Simulation summary

* 4H-silicon carbide (space group No. 186), V_Si, 4H polytype, charge -3, spin 1/2, on the quasi-cubic site of Si, about Cs symmetry, nucleus: C with 4 Si at 1.88 to 1.90 Å, 2.99 Å from the atom with the most spin, mean of 2 alike: hybrid DFT (HSE06) ¹³C Fermi contact term a 4.48 MHz, b(¹³C) (where A∥ = a + 2b) 1.35 MHz, spin-up minus spin-down electron count in the atom's Voronoi cell 0.009 electrons, site-projected net spin of s character (PAW sphere) 0.001 electrons, p-orbital spin population in the atom's PAW sphere 0.005 electrons